Compound, Symmetry, Functional, Result
Rb3Cd2Cl4F3, Imm2, r2SCAN+rVV10, "electrons per atom (filled shells, Rb 4p) 6.0; band centre from the valence band top (filled shells, Rb 4p) -8.29 eV; electrons per atom (filled shells, Cd 4d) 10; band centre from the valence band top (filled shells, Cd 4d) -5.89 eV; electrons per atom (filled shells, Cl 3p) 5.7; band centre from the valence band top (filled shells, Cl 3p) -1.01 eV"
Hf3Zr2In2, C2/m, r2SCAN, states at Fermi level with spin-orbit coupling 0.73 per eV per atom